Calculated properties

ordered Sc0.75In0.25N in #123, C on the N site (C_N) (next to 6 Sc), 1 of 16 replaced; GGA-PBE; substitutional energy 3.74 eV
beta-mercuric sulfide in #216, Te on the S site (Te_S), 1 of 16 replaced; GGA-PBEsol; substitutional energy 0.24 eV
Re2Al in #139, Ti on the Re site (Ti_Re), 1 of 18 replaced; revPBE (remark: doubtful: it includes the strain energy of another functional's geometry); substitutional energy -0.01 eV
ordered Cd0.2Zn0.8S0.6Se0.4 in #8, Br on the Se site (Br_Se) (site 2 of 2), 1 of 6 replaced; DFT-LDA (remark: doubtful); substitutional energy 1.16 eV
Ga3AlP4 in Amm2, S substituting for P (next to 4 Ga), 1 in 16; GGA-PBE; substitutional energy 0.60 eV
RuIr in R-3m, Ag substituting for Ir, 1 in 16; MACE-MPA-0 (machine-learned potential); substitutional energy 1.86 eV
ordered Ga0.5Al0.5Sb0.5As0.5 in #160, Te on the Sb site (Te_Sb), 1 of 7 replaced; PET-MAD-S 1.6 (machine-learned potential); substitutional energy -0.25 eV
cuprous sulfide in #63, As on the S site (As_S), 1 of 8 replaced; GGA-PBE; substitutional energy 0.99 eV